Calculated properties

Within r2SCAN+rVV10, tetragonal La4Ca2Sb3O2 in I4/mmm is found to have a Sb 5p electron count per atom (filled states) of 4.1, an occupied Sb 5p band center relative to the Fermi level of -2.53 eV, an O 2p electron count per atom (filled states) of 4.8 and an occupied O 2p band center relative to the Fermi level of -5.14 eV.